Computed values

| compound | symmetry | system | theory | remark | result | observed |
|---|---|---|---|---|---|---|
| WPt4 | No. 87 | - | PBEsol | without LO-TO splitting | highest zone-center phonon frequency 178 cm-1 | - |
| TiTaNi2Si2 | Amm2 | neutral Si vacancy (14-fold site), 24-atom cell, from the pure elements | MS-B86bl | doubtful: it includes the strain energy of another functional's geometry | formation energy 2.05 eV | - |
| NiSi2P3 | Imm2 | (100) surface, 7.0 Å film | r2SCAN+rVV10 | - | ionization energy 5.52 eV | - |
| La5Ru3Al2 | I213 | Mn substituting for Ru, 1 in 12 | HSE06 | - | largest spin moment on one atom 4.115 μB | - |
| TaTi2C3 | P-3m1 | (11-20) surface, 9.2 Å film | HSEsol | - | calculated band gap 0.00 eV | - |
| InAuAs2 | No. 12 | (010)-oriented surface, 5.5 Å thick | r²SCAN | doubtful | density of states within about 0.2 eV of the Fermi level 0.302 states/eV per atom | - |
| MnB | No. 141 | Ti dopant on a Mn site, 1 in every 16 substituted | r²SCAN | - | density of states within about 0.4 eV of the Fermi level 0.374 states/eV per atom; spin polarisation near the Fermi level 8.35 %; net spin moment of the cell 31.39 μB; largest spin moment on one atom 2.361 μB | - |
| CrNbCN | No. 160 | (11-20)-oriented surface, 4.6 Å thick | r²SCAN | doubtful | surface energy 3.01 J/m2 | - |
| Ta2MnSe4 | No. 2 | neutral Ta-site vacancy, supercell of 28 atoms | MS1 | - | density of states within about 0.4 eV of the Fermi level 0.374 states/eV per atom; net spin moment of the cell 0.072 μB; largest spin moment on one atom 4.146 μB | - |
| Ta6Ga5 | No. 194 | neutral interstitial Ga, 44-atom supercell, Ta-rich conditions | HSE06 | doubtful: it includes the strain energy of another functional's geometry | formation energy 0.49 eV | - |
| Ag3NbSe2Te2 | No. 35 | Cd dopant on an Ag site (site 2 of 2), 1 in every 12 substituted | r²SCAN | - | net spin moment of the cell 1 μB; largest spin moment on one atom 0.365 μB | - |
| Mn2GeI6 | No. 162 | - | LDA | not the ground state | net magnetic moment 1.11 μB/atom | - |
| Ga2Si2O7 | C2/m | (110) surface, 9.7 Å film | r2SCAN+D4 | - | calculated smallest direct gap 4.009 eV | - |
| LiAlSe2 | No. 33 | neutral Al-site vacancy, relative to the pure elements, supercell of 32 atoms | MACE-MPA-0 (machine-learned potential) | - | formation energy 4.54 eV | - |
| ScInTe2 | No. 160 | - | r²SCAN | - | lattice constant a 4.201 Å; lattice constant c 24.50 Å; density 5.520 g/cm³; mean distance to the nearest neighbour 3.064 Å; mean distance from Te to its 3 nearest neighbours 2.952 Å | - |
| Ge2N2O | Cmc21 | Br substituting for N, 1 in 16 | r²SCAN | - | calculated widest gap near the Fermi level 1.612 eV; calculated gap between filled and empty levels 1.612 eV | - |
| SrCa2Zn2Si2 | No. 166 | neutral interstitial Ca, supercell of 28 atoms | r²SCAN | - | density of states within about 0.4 eV of the Fermi level 0.399 states/eV per atom | - |
| Ba2Sr4MgIn | No. 99 | - | r2SCAN+SOC | doubtful: it includes the strain energy of another functional's geometry | energy of mixing from BaSr2Mg and BaSr2In in the P4mm structure -5.047 meV/atom | - |
| SrCa3Mg | Pm-3m | Eu substituting for Sr, 1 in 6 | PBEsol | - | substitution energy -0.02 eV | - |
| Ni4Cu3Zn | No. 139 | Ga dopant on a Zn site, 1 in every 4 substituted | HSE06 | - | substitution energy -1.11 eV | - |
| NiCu3 | No. 187 | (11-20)-oriented surface, 3.7 Å thick | HSE06 | - | calculated band gap 0.00 eV | bulk Cu0.75Ni0.25 (alloy, Fm-3m): band gap = 0 eV (metallic, no gap) |
| CaWO4 | No. 13 | (010)-oriented surface, 11.5 Å thick | revTPSS | - | ionization energy 7.10 eV | - |
| Ca4Au5In | No. 123 | - | PBEsol | - | lowest optical phonon at the zone centre (negative if imaginary) 27.69 cm⁻¹ | - |
| Mo9Pt2Ag | P2/m | Nb substituting for Mo (site 2 of 4), 1 in 18 | HSE06 | - | density of states within about 0.4 eV of the Fermi level 0.618 states/eV per atom | - |
| Zr2Ir3In2 | No. 166 | neutral Ir-site vacancy (11-fold site), supercell of 28 atoms | HSE06 | - | density of states within about 0.4 eV of the Fermi level 0.244 states/eV per atom | - |
| LiBaAlF6 | No. 149 | (11-20)-oriented surface, 5.1 Å thick | PBEsol | - | surface energy 0.50 J/m2 | - |
| In3Se4 | No. 12 | - | HSE06 | doubtful: it includes the strain energy of another functional's geometry | formation energy -0.55 eV/atom | - |
| CaInGe | No. 194 | Ti dopant on a Ca site (next to 6 Ge), 1 in every 12 substituted | HSE06 | - | density of states within about 0.4 eV of the Fermi level 0.278 states/eV per atom | - |
| ordered Mg0.25Zn0.75Pd | No. 123 | neutral Pd on the Mg site, relative to the pure elements, supercell of 32 atoms | SevenNet-l3i5 (machine-learned potential) | - | formation energy 0.86 eV | - |
| HfSnTe4 | No. 156 | Pb dopant on a Sn site, 1 in every 4 substituted | HSE06+D3(BJ) | doubtful: it includes the strain energy of another functional's geometry | substitution energy 0.83 eV | - |
| Ti3CuAl8 | Imm2 | neutral Ti vacancy (site 2 of 3), 24-atom cell, from the pure elements | PET-OMat-S (machine-learned potential) | - | formation energy 1.75 eV | - |
| AgCd2InSe4 | No. 121 | Hg dopant on an Ag site, 1 in every 4 substituted | mBEEF | doubtful: it includes the strain energy of another functional's geometry | substitution energy 0.83 eV | - |